NbNiAs(001) surface (Pnma), slab thickness = 7.2 Å
functional: r2SCAN
density of electronic states g(E) within roughly 0.2 eV on either side of the Fermi level: 0.571 states/eV per atom

MnRuCoGa(110) surface (F-43m), slab thickness = 4.1 Å
functional: HSE06
total magnetic moment per atom: 1.87 μB/atom

Pd<sub>3</sub>CuO<sub>6</sub> (R3), neutral Va<sub>Cu</sub>, 40-atom simulation cell, with respect to the elemental phases
functional: r2SCAN
formation energy: 1.53 eV

WPt<sub>5</sub>(10-10) surface (R32), slab thickness = 4.2 Å
functional: PBEsol
density of electronic states g(E) within roughly 0.2 eV on either side of the Fermi level: 0.871 states/eV per atom

CsIF (I4/mmm)
functional: PBEsol
bulk elastic modulus: 18 GPa

BaZn<sub>2</sub>Ga<sub>5</sub> (Immm)
functional: PET-MAD-S 1.6 (machine-learned potential)
formation energy: -0.26 eV per atom

SrPdPO<sub>5</sub> (C2/c)
functional: PBEsol+DMFT
largest screened d-shell local moment in the paramagnetic phase: 0.938 μ_B
maximum instantaneous local moment of a d shell: 1.268 μ_B

Ta<sub>8</sub>Sn(110) surface (I4/mmm), slab thickness = 6.9 Å
functional: HSE12s
density of electronic states g(E) within roughly 0.2 eV on either side of the Fermi level: 1.063 states/eV per atom

MgZnS<sub>2</sub> (Pnma)
functional: HISS
calculated E<sub>g</sub> (direct): 4.259 eV

Lu<sub>2</sub>GeTe (I-42d)
functional: HISS+SOC
calculated energy gap: 1.12 eV

Pd<sub>8</sub>Te(110) surface (I4/mmm), slab thickness = 11.7 Å
functional: PBEsol
density of electronic states g(E) within roughly 0.2 eV on either side of the Fermi level: 1.095 states/eV per atom

Sr<sub>2</sub>MgAg(110) surface (P4/mmm), slab thickness = 5.5 Å
functional: r2SCAN
remark: doubtful
density of electronic states g(E) within roughly 0.2 eV on either side of the Fermi level: 1.073 states/eV per atom